| Crystal | Space group | System | Functional | Remark | Result |
|---|---|---|---|---|---|
| Sn₃In₅Au₂ | P1 | - | PBEsol+D3(BJ) | doubtful | average DOS within approximately ±0.4 eV of the Fermi level 0.412 states/eV per atom |
| ScIr2Ga | Fm-3m | +2% biaxial strain in the (110) plane, other dimensions held | SevenNet-l3i5 (machine-learned potential) | without LO-TO splitting | highest phonon wavenumber at q = 0 (without LO–TO splitting) 213 cm-1 |
| Ni₄Ru₃Co | P4/mmm | lattice parameters set to CoPt₃Ni₄ values | MACE-MPA-0 (machine-learned potential) | - | lowest optical phonon frequency at Γ (imaginary shown as negative) 70.36 cm-1 |
| PdZr₂As₃ | P4̄m2 | - | r²SCAN+SOC | - | V/N 18.9 Å³ per atom |
| AlGa₂YN₄ | I4̄ | lattice parameters set to ScGa₂AlN₄ values | HSE06 hybrid DFT | - | calculated Eg^dir 4.168 eV |
| PbCl4 | I-42m | at 3 GPa | sX-LDA | - | calculated energy band gap 2.23 eV |
| Zn₂LaBaSi₂ | P3̄m1 | +2% biaxial strain parallel to (0001), zero out-of-plane strain | MS1 | - | average DOS within approximately ±0.2 eV of the Fermi level 0.514 states/eV per atom |
| NbB₂ | Pmmn | - | DFT (PBEsol) | - | average DOS within approximately ±0.2 eV of the Fermi level 0.590 states/eV per atom; isotropically averaged Drude plasma energy 4.330 eV; ρ0λ averaged over transport directions 10.39 10⁻¹⁶ Ω m² |
| ZrRb₂F₄Cl₂ | C2/m | - | DFT (PBEsol) | - | shear modulus (VRH average) 8.35 GPa; E_VRH 21.28 GPa; Poisson's ratio (Voigt–Reuss–Hill average) 0.275; vL (polycrystal) 2.828 km s⁻¹; polycrystalline shear wave velocity 1.575 km s⁻¹ |
| AlIrMnTa | F4̄3m | +1.5% strain applied along the [111] axis | BLYP | without LO-TO splitting | highest phonon wavenumber at q = 0 (without LO–TO splitting) 292 cm-1 |
| Al₂In₃SbTe₆ | C2/m | - | r2SCAN meta-GGA | - | vL (polycrystal) 3.112 km s⁻¹; polycrystalline shear wave velocity 1.709 km s⁻¹; elastic-constant Debye temperature TD 182.7 K |
| Zn₂CdMgS₄ | P4̄2m | biaxial ε∥ = +1%, (001) plane | HSE06 hybrid DFT | - | perpendicular strain ε⊥ along the (001) normal -1.261 % |